DFT results

CoZnTe2 (R3m); DFT (PBE) (remark: doubtful: it includes the strain energy of another functional's geometry); formation energy per atom: -0.02 eV per atom
Sr2HfPbO6 (P4/mmm); DFT (PBEsol) (remark: without LO-TO splitting); highest Γ-point phonon frequency: 764 cm-1
plumbous iodide, freestanding sheet; revPBE; computed E$_g$ (direct): 2.966 eV
CdMg3S3Te (P3m1); r2SCAN meta-GGA; lattice parameter along the a axis: 4.187 Å; unit cell dimension c: 13.59 Å; mass per unit volume: 3.292 g/cm³; ⟨d$_{NN}$⟩: 2.505 Å; shortest S nearest-neighbour distance: 2.443 Å; largest S–ligand distance in the first coordination shell: 2.557 Å